crystal	case	theory	remark	log10 of an upper bound on the high-pressure rate constant in s⁻¹ at 200 °C	log10 of an upper bound on the high-pressure rate constant in s⁻¹ at 300 °C	log10 of an upper bound on the high-pressure rate constant in s⁻¹ at 400 °C
gas-phase reaction Mg(acac)2(NMe3) → Mg(acac)2 + NMe3	acac: acetylacetonato	a collision-limit estimate on CCSD(T)//PBE0-D3(BJ)	not checked against measurements	10.4	11.8	12.7
gas-phase reaction Ag(hfac)(OH2) → Ag(hfac) + H2O	hfac: hexafluoroacetylacetonato	a collision-limit estimate on CCSD(T)//PBE0-D3(BJ)	not checked against measurements	10.1	11.2	12.0
gas-phase reaction SiCp(NMe2)3 → SiCp(NMe2)2 + NMe2	-	a collision-limit estimate on r²SCAN-D4//PBE0-D3(BJ)	not checked against measurements	-18.9	-12.0	-7.1
gas-phase reaction HfMe(OMe)3 → Hf(OMe)3 + Me	-	a collision-limit estimate on ωB97M-V//PBE0-D3(BJ)	not checked against measurements	-16.3	-10.0	-5.5
gas-phase reaction YCp2I → YCp2 + I	-	a collision-limit estimate on r²SCAN-D4//PBE0-D3(BJ)	not checked against measurements	-27.0	-19.3	-14.0
gas-phase reaction Hf(nPr)Cl3 → HfCl3 + nPr	-	a collision-limit estimate on CCSD(T)//PBE0-D3(BJ)	not checked against measurements	-14.5	-8.6	-4.4
gas-phase reaction SiMe(NH2)3 → SiMe(NH2)2 + NH2	-	a collision-limit estimate on ωB97M(2)//PBE0-D3(BJ)	not checked against measurements	-32.8	-23.7	-17.4
gas-phase reaction GeMe3(dmae) → GeMe3 + dmae	dmae: 2-dimethylaminoethoxo	a collision-limit estimate on PBE0-D3(BJ)	not checked against measurements	-19.6	-12.6	-7.7
gas-phase reaction ZnH(vinyl) → ZnH + vinyl	-	a collision-limit estimate on ωB97M(2)//PBE0-D3(BJ)	not checked against measurements	-20.3	-13.6	-9.0
gas-phase reaction SiHF3 → SiF3 + H	-	a collision-limit estimate on CCSD(T)//PBE0-D3(BJ)	not checked against measurements	-29.8	-21.6	-15.9
gas-phase reaction In(iBu)3 → In(iBu)2 + iBu	-	a collision-limit estimate on PBE0-D3(BJ)	not checked against measurements	-5.5	-0.9	2.4
the gas-phase reaction MoMe5 → MoMe4 + Me	-	a collision-limit estimate on r²SCAN-D4//PBE0-D3(BJ)	not checked against measurements	5.0	7.3	8.9
gas-phase reaction SnHCl3 → SnCl3 + H	-	a collision-limit estimate on CCSD(T)//PBE0-D3(BJ)	not checked against measurements	-15.9	-10.3	-6.2
gas-phase reaction Y(allyl)3 → Y(allyl)2 + allyl	-	a collision-limit estimate on r²SCAN-D4//PBE0-D3(BJ)	not checked against measurements	-12.2	-6.6	-2.6
gas-phase reaction Nb(NEtMe)5 → Nb(NEtMe)4 + NEtMe	-	a collision-limit estimate on ωB97M(2)//PBE0-D3(BJ)	not checked against measurements	-3.1	1.2	4.2
gas-phase reaction Ir(mmp)3 → Ir(mmp)2 + mmp	mmp: 1-methoxy-2-methyl-2-propoxo	a collision-limit estimate on ωB97M(2)//PBE0-D3(BJ)	not checked against measurements	-6.2	-1.3	2.1
the gas-phase reaction GeCl2(PMe3) → GeCl2 + PMe3	-	a collision-limit estimate on CCSD(T)//PBE0-D3(BJ)	not checked against measurements	6.7	8.7	10.1
gas-phase reaction Y(vinyl)Cl2 → YCl2 + vinyl	-	a collision-limit estimate on CCSD(T)//PBE0-D3(BJ)	not checked against measurements	-19.5	-12.8	-8.2
gas-phase reaction [MoF4]2 → 2 MoF4	-	a collision-limit estimate on PBE0-D3(BJ)	not checked against measurements; a ground state's spin is unsure	8.8	10.5	11.6
gas-phase reaction NbCl4(OiPr) → NbCl4 + OiPr	-	a collision-limit estimate on PBE0-D3(BJ)	not checked against measurements	-15.2	-9.1	-4.8
gas-phase reaction WF5(SMe) → WF5 + SMe	-	a collision-limit estimate on CCSD(T)//PBE0-D3(BJ)	not checked against measurements	-5.7	-1.3	1.7
gas-phase reaction Hf(MeCp)Et3 → Hf(MeCp)Et2 + Et	-	a collision-limit estimate on ωB97M-V//PBE0-D3(BJ)	not checked against measurements	-14.4	-8.4	-4.2
gas-phase reaction TaHF4 → TaHF3 + F	-	a collision-limit estimate on ωB97M(2)//PBE0-D3(BJ)	not checked against measurements	-46.6	-35.3	-27.4
gas-phase reaction [Cd(NEtMe)2]2 → 2 Cd(NEtMe)2	-	a collision-limit estimate on r²SCAN-D4//PBE0-D3(BJ)	not checked against measurements	4.8	7.5	9.4
gas-phase reaction Ag(hfac)(PF3) → Ag(hfac) + PF3	hfac: hexafluoroacetylacetonato	a collision-limit estimate on r²SCAN-D4//PBE0-D3(BJ)	not checked against measurements	4.0	6.5	8.2
gas-phase reaction Hf(NMe2)2(OH)2 → Hf(NMe2)(OH)2 + NMe2	-	a collision-limit estimate on r²SCAN-D4//PBE0-D3(BJ)	not checked against measurements	-19.6	-13.0	-8.3
gas-phase reaction BiH2(NHtBu) → BiH2 + NHtBu	-	a collision-limit estimate on CCSD(T)//PBE0-D3(BJ)	not checked against measurements	-2.6	1.1	3.7
gas-phase reaction Ru(vtms)(CO)4 → Ru(vtms)(CO)3 + CO	vtms: vinyltrimethylsilane	a collision-limit estimate on r²SCAN-D4//PBE0-D3(BJ)	not checked against measurements	2.5	5.1	7.0
gas-phase reaction AlCl2(acac) → AlCl(acac) + Cl	acac: acetylacetonato	a collision-limit estimate on CCSD(T)//PBE0-D3(BJ)	not checked against measurements	-40.2	-30.1	-23.1
gas-phase reaction Mo(CO)5(N2) → Mo(CO)5 + N2	-	a collision-limit estimate on r²SCAN-D4//PBE0-D3(BJ)	not checked against measurements	7.5	9.2	10.5
gas-phase reaction BMe2(NiPr2) → BMe2 + NiPr2	-	a collision-limit estimate on r²SCAN-D4//PBE0-D3(BJ)	not checked against measurements	-29.2	-20.5	-14.3
gas-phase reaction AlF3(OMe2) → AlF3 + Me2O	-	a collision-limit estimate on r²SCAN-D4//PBE0-D3(BJ)	not checked against measurements	1.1	3.9	5.9